Calculated properties

AsMn₃N in I4/mcm, #140 by DFT (r2SCAN) => states at the Fermi level per eV per atom of its element (Mn 3d) 0.10, states at the Fermi level per eV per atom of its element (As 4s) 0.004, states at the Fermi level per eV per atom of its element (As 4p) 0.050, states at the Fermi level per eV per atom of its element (N 2p) 0.028
Co₃Ga₄Ru in Pmmm, #47 by DFT (r2SCAN) => states at the Fermi level per eV per atom of its element (Co 3d) 0.39, states at the Fermi level per eV per atom of its element (Ru 4d) 0.34, states at the Fermi level per eV per atom of its element (Ga 4s) 0.007, states at the Fermi level per eV per atom of its element (Ga 4p) 0.087